Calculated properties

According to r2SCAN, a 2D slab of WMoSSe₃ (remark: doubtful) has an EA of 3.7 eV. At the HSE06 level, a 2D slab of HgSnS₂ (remark: doubtful) shows an EA of 4.8 eV. At the PBE level, a 2D slab of SnBiSbTe₄ shows an EA of 4.3 eV. At the HSE06 level, a sheet of TiBr2 (+2.4% uniaxial strain along a shortest lattice vector, other dimensions held) shows an EA of 4.2 eV. According to PBE, a 2D slab of SnHgSeTe (biaxial in-plane strain ε = +0.75%) (remark: doubtful) has an EA of 4.5 eV. According to HSE06, a 2D slab of CaCl₂ (biaxial in-plane strain ε = +1.2%) has an EA of 1.8 eV. According to PBE, a sheet of BiSbSe3 has an EA of 4.7 eV. At the WC level, a 2D slab of WSSe (remark: doubtful) shows an EA of 3.4 eV. At the PBEsol level, a 2D slab of CrI₃ (biaxial in-plane strain ε = +3%) shows an EA of 4.5 eV. At the LDA level, a 2D slab of BiSbSe₂Te (biaxial in-plane strain ε = +0.75%) shows an EA of 5.0 eV. At the HSE06@PBE level, a 2D slab of Bi₂S₃ shows an EA of 4.2 eV. At the WC level, a 2D slab of ScBiSb₂Te₆ (remark: doubtful) shows an EA of 4.6 eV. According to PBE, a 2D slab of SnS₂ has an EA of 5.2 eV. At the rev-vdW-DF2 level, a sheet of GeSb2Se4 (-2% uniaxial strain in its plane, at right angles to a shortest lattice vector) (remark: doubtful) shows an EA of 4.9 eV. According to PBE, a sheet of WSe2 (on the lattice of WS2) has an EA of 3.4 eV. According to r2SCAN, a 2D slab of MoO₂ (biaxial in-plane strain ε = +2%) has an EA of 6.1 eV. According to HSE06@PBE, a 2D slab of ZrSn₂S₆ (biaxial in-plane strain ε = -1%) has an EA of 5.3 eV. At the HSE06@PBE level, a sheet of GaSe (on the lattice of GaTe) shows an EA of 4.1 eV. According to r2SCAN, a sheet of Ga6Te3SeS2 (remark: doubtful) has an EA of 3.7 eV. According to r2SCAN, a sheet of Hf2TeSeS2 (+1.5% biaxial strain in its plane) has an EA of 4.9 eV. According to r2SCAN, a sheet of GeS has an EA of 3.3 eV. According to rVV10, a sheet of GeSc2Se2Te2 (remark: doubtful) has an EA of 5.8 eV. According to PBEsol, a 2D slab of ordered W₀.₅Mo₀.₅Se₂ (same cell size and shape as WMoS₄) has an EA of 3.8 eV. According to PBE, a 2D slab of HfTiAs₂Br₂ (biaxial in-plane strain ε = +4%) (remark: doubtful) has an EA of 4.0 eV.